Ni3Ga2Al (P-3m1)
functional: DFT-PBEsol
computed band gap: 0.0 eV

hR24-WB3 (R-3m), V substituting for W, 25% V
functional: SG4
mean density of states in a window of roughly ±0.4 eV centred on E_F: 0.112 states/eV per atom

Bi1 S1 Te1 (C2/m, No. 12), (110) surface, 12.3 Å thick film
functional: DFT (LDA)
WF: 4.6 eV

Bi2 Ca3 O2 Sr2 (P-4m2, No. 115)
functional: DFT-PBEsol
remark: doubtful
static dielectric constant ε_0: 42

Pd2 Sc1 Ti1 (P4/mmm, No. 123), (110) surface, 8.9 Å thick film
functional: DFT-r2SCAN
WF: 3.7 eV

Al1 Co2 Ta1 (Fm-3m, No. 225), gallium-on-cobalt substitution, substitution level 1/16
functional: SevenNet-l3i5 (machine-learned potential)
substitutional energy: 1.1 eV

Cu1 In3 (P2_1/m, No. 11), (010) surface, 3.9 Å thick film
functional: HSEsol
remark: doubtful
mean density of states in a window of roughly ±0.2 eV centred on E_F: 0.762 states/eV per atom

Al1 C1 Ti3 (Pm-3m, No. 221)
functional: MACE-MPA-0 (machine-learned potential)
polycrystalline longitudinal elastic wave velocity v_l: 8.041 km/s
polycrystalline shear wave velocity: 4.538 km/s
Debye temperature derived from elastic moduli: 618.7 K

Ba1 Mg1 O7 Te2 (Ama2, No. 40), bismuth-on-tellurium substitution (4-fold site), substitution level 1/12
functional: r²SCAN+D3(BJ)-ATM
net μ_spin per cell: 1 Bohr magnetons
largest local magnetic moment (spin contribution): 0.177 Bohr magnetons

kesterite-type Cu2ZnSnS4, calcium-on-zinc substitution, substitution level 1/4
functional: DFT-HSE06
remark: doubtful: it includes the strain energy of another functional's geometry
substitutional energy: -1.7 eV

Ca1 Mg26 Ru9 Sc18 (P4/mmm, No. 123)
functional: DFT-HSE06
mean density of states in a window of roughly ±0.4 eV centred on E_F: 0.344 states/eV per atom

β-NaFeO2-type MgSiN2, antimony-on-magnesium substitution, doped with 25% antimony
functional: DFT-HSE06
remark: doubtful: the cells may differ in a second way, such as a distortion that only some of them made, so their differences needn't come from the stated change
average distance from the impurity site to the 4 nearest atoms: 2.315 Å

BaPb3, (0001) film, about 14 Å thick, with Sb for the outermost Pb
functional: HISS
computed band gap: 0.0 eV

Na2TlPS4 (I-42m)
functional: SOGGA
computed band gap: 2.7 eV

ThCr2Si2-type NpFe2Ge2, (100) surface, 4.0 Å thick film
functional: TASK
remark: doubtful
net magnetic moment μ: 0.0 μB per atom

Ta5Mo2 (I4/mmm), (001) surface, 11.4 Å film
functional: HSEsol
computed band gap: 0.0 eV

Cd1 P1 S1 Se2 (C2/m, No. 12), 2D sheet, 2L
functional: rVV10
directionally averaged hole effective mass (harmonic mean): 0.581 m₀

Ru2 Si2 Zr1 (I4/mmm, No. 139)
functional: DFT-PBEsol
volume per atom: 15 Å^3/atom

S7 Se1 Sn2 Ta2 (P3m1, No. 156), neutral antisite tantalum on the tin sublattice (site 2 of 2), 48-atom simulation cell
functional: DFT (LDA)
mean density of states in a window of roughly ±0.4 eV centred on E_F: 0.360 states/eV per atom

Bi1 Cs1 Na2 (Pmmn, No. 59), neutral missing bismuth atom, 32-atom host supercell, chemical potentials taken from the elemental phases
functional: DFT-r2SCAN
formation enthalpy: 3.0 eV

Zn2CdTe3 (Cmc21), neutral H interstitial, 36-atom cell
functional: vdW-DF2
computed largest E_g near the Fermi energy: 0.637 eV
computed highest occupied to lowest unoccupied eigenvalue gap: 0.000 eV

Ag2 Ga1 In1 Se2 Te2 (C2, No. 5), (100) surface, 12.5 Å thick film
functional: DFT-PBEsol
EA: 5.2 eV

Ag2 As1 Sb1 Sr1 (P4/nmm, No. 129), (100) surface, 11.5 Å thick film
functional: DFT (LDA)
WF: 4.4 eV

WB2 (R-3m), Ti substituting for W, 25% Ti
functional: DFT-r2SCAN
mean density of states in a window of roughly ±0.4 eV centred on E_F: 0.249 states/eV per atom

Li1 S1 Sb1 (P2_1/m, No. 11)
functional: DFT-r2SCAN
unit cell dimension a: 4.482 Å
b: 4.400 Å
cell length c: 7.148 Å

Ti3Ta2NbRu6 (I4mm), neutral Ru-on-Ti antisite (site 3 of 3), 24-atom cell
functional: DFT-r2SCAN
avg. 1NN radial relaxation around the defect (+ outward, − inward): 0.075 Å
maximum displacement of a host atom from its unrelaxed position: 0.269 Å

Ba3Nb2TiO9 (P-3m1)
functional: DFT-HSE06
computed band gap: 0.0 eV

As1 Hf4 Ir1 (P4/mcc, No. 124)
functional: MS-PBEl
remark: doubtful: it includes the strain energy of another functional's geometry
formation energy from the elements: -0.8 eV per atom

Zn3Mo2O9 (P21/m), Ti substituting for Mo (site 2 of 2), 1 in 4
functional: B1WC
remark: doubtful: the moment doesn't fit the electron count, so bands are partly filled on this k-mesh
computed largest E_g near the Fermi energy: 2.882 eV
computed highest occupied to lowest unoccupied eigenvalue gap: 0.000 eV
net μ_spin per cell: 1.001 Bohr magnetons
largest local magnetic moment (spin contribution): 0.550 Bohr magnetons

Lu1 O3 Sc1 (Pnma, No. 62), (100) surface, 8.4 Å thick film
functional: DFT-HSE06
computed band gap: 4.4 eV

Y1 Zn1 Zr2 (P4mm, No. 99), (110) surface, 9.3 Å thick film
functional: DFT-HSE06
computed band gap: 0.0 eV

HgTlCl (P4/nmm), (100) surface, 10.9 Å film
functional: DFT-PBEsol
EA: 4.1 eV